Calculated properties

freestanding ZrO2 membrane with (111) faces and 5 cation layers, derived from the monoclinic P21/c polymorph, with 2 × (O replaced by NH) on each face per 49 Å² cell by one-shot HSE06 on r2SCAN+rVV10 orbitals and geometries (remark: not checked against measurements) => surface energy (mean of both faces, relative to the crystal and free NH3 and H2O at 0 K) 1.8 J/m², E_rel w.r.t. bulk monoclinic P21/c, NH3(g) and H2O(g) at 0 K 569.7 meV per cation, reaction energy ΔE per replacement of O with NH on the pristine film, consuming NH3 and releasing H2O (negative if favourable) 0.933 eV
the reaction O3* → O2* + O* on Rh(111) precovered with 6.0 Cl per nm², 1.01 nm² cell by RPBE//rev-vdW-DF2 (remark: the saddle has no imaginary mode on a rigid slab; the saddle is mainly another motion than the bond's breaking) => reverse activation barrier from the separately adsorbed products 2.11 eV, Ea,app (from the gas-phase reactant) -1.04 eV
SiO2 on Si(001) (model 3), Si atom (bonded to 3 Si at 2.31 to 2.34 Å; 0.0 Å from the defect's centre; 1.1 Å into the Si from the interface) at a Si dangling bond (backed by three Si, a model of the Pb1 centre) (charge 0; spin moment 1 μB; 1.1 Å into the Si from the interface) in a stack by HSE (remark: one small model of the interface) => net charge on Si from ground-state IAO population analysis -0.11 e
amorphous Ga-Zn oxide (Ga:Zn = 2:1), Ga atom (bonded to 4 O; to 5 O without the defect; 3.48 Å from the defect) at an O vacancy (charge +2; the missing O was bonded to 3 Ga; nearest metals Ga at 2.4 Å, Ga at 2.5 Å, Ga at 2.6 Å, Ga at 2.8 Å and Zn at 3.0 Å) by HSE06 on r2SCAN geometries (remark: such values missed their lab check; a learned potential made the glass; includes a lasting rearrangement of the glass) => ⁷¹Ga quadrupolar coupling constant C_Q 20.0 MHz
Ta at the (21-31) twin boundary in hcp Ru, 1.07 solute atoms per nm² by GGA-PBEsol (remark: the same calculation in r2SCAN missed its lab check) => strongest-binding-site segregation energy, relative to the most stable site in bulk Ru (negative if bound) -0.64 eV
boron diffusion toward the stepped Mo(321) surface from below, 1.8 B atoms/nm², from its most stable site up to 2.15 Å deep to that on the surface by RPBE + harmonic transition-state theory on rescaled rev-vdW-DF2 geometries and vibrations (remark: not checked against measurements) => log10 of the rate coefficient in 1/s at 200 °C 2.3, log10 of the rate coefficient in 1/s at 300 °C 4.2, log10 of the rate coefficient in 1/s at 400 °C 5.6
bond scission of adsorbed Ru(PF3)4 that gives Ru(PF3)3* and PF3* on the Al-terminated (100) surface of RuAl by harmonic transition-state theory on r2SCAN+rVV10//rev-vdW-DF2 (remark: the same calculation in rev-vdW-DF2 missed its lab check on barriers; an adsorbate has partly split) => common logarithm of the rate constant of the back reaction in s⁻¹ per site, at 300 °C and unit coverages -15.2
gaseous RhF by ωB97M(2)//PBE0-D3(BJ) (remark: spin-orbit coupling is treated only roughly; the program warned about an electronic state) => triplet → BS singlet spin-state energy ΔE 18.4 kJ/mol
interstitial N at the (211) twin boundary in θ-CuAl2, 1.36 solute atoms per nm² by RPBE (remark: not checked against measurements; may include another fault beside the boundary) => segregation energy relative to the equivalent site in bulk CuAl2 (negative if bound), most stable site -0.24 eV
first intermediate in the aqueous cleavage of the Si-O bond of SiF3-OSi(OH)3 (a cluster model of SiO2) by HF with H3PO4, 3 further explicit waters, etchant at 1 mol/L, its parts already together, associative path; at this point: adduct by B3LYP-D4/C-PCM => distance between the central Si and the leaving O 1.637 Å
vapor-phase Al(CF3)Cl2 splitting into neutral AlCl2 and CF3 fragments by CCSD(T)//ωB97X-D3(BJ) (remark: not checked against measurements) => ΔE_diss(0 K) 3.31 eV
gaseous C2F3I, name: trifluoroiodoethylene by ωB97M-V//ωB97X-D3(BJ) => I 5p component of the MO hosting the attached electron after geometry relaxation of the anion 51 %, C 2p component of the MO hosting the attached electron after geometry relaxation of the anion 22 %, C 2s component of the MO hosting the attached electron after geometry relaxation of the anion 15 %, F 2p component of the MO hosting the attached electron after geometry relaxation of the anion 6 %, added-electron orbital character not attributable to occupied free-atom shells (geometry-optimized anion) 5 %, root-mean-square radius of the excess electron's orbital at the optimized anion geometry 2.0 Å
surface reaction Al(C2H5)3* + TiCl4* ⟶ Al(C2H5)3Cl* + TiCl3* on the Al-terminated Al3Ti(110) slab by harmonic transition-state theory on RPBE//rev-vdW-DF2 (remark: only an estimate, as no saddle converged; a reactant or product has no intact minimum) => common logarithm of the rate constant of the back reaction in s⁻¹ per site, at 300 °C and unit coverages 0.6
an isolated pair of neutral B and Au atoms, lowest electronic state found, head-on collision, by centre-of-mass energy by scalar-relativistic CCSD(T) (remark: not checked against measurements) => classical turning point at 1 eV 1.432 Å, classical turning point at 3 eV 1.372 Å, classical turning point at 10 eV 1.241 Å, classical turning point at 30 eV 1.062 Å, classical turning point at 100 eV 0.839 Å, classical turning point at 300 eV 0.635 Å
α-cristobalite SiO2(101) with 4.9 single silanols per nm², reaction O-SiH3* + H2O2 → O-SiH2(OH)* + H2O (oxidant's insertion; following O-H* + SiH3(NiPr2) → O-SiH3* + HNiPr2; the grafted Si is bonded to one O of the surface), 1.63 nm² cell by RPBE//r2SCAN+rVV10 (remark: not checked against measurements) => activation barrier from an intermediate 1.73 eV, ΔE‡ measured from the infinitely separated reactants 0.47 eV, reverse activation energy from an intermediate 5.28 eV
wurtzite ZnO in P63mc, Mg on Zn's site next to Na on Zn's site, charge -1, atom: Na with 4 O at 2.18 to 2.19 Å, part of the defect by r²SCAN => ground-state Bader charge of Na 0.84 e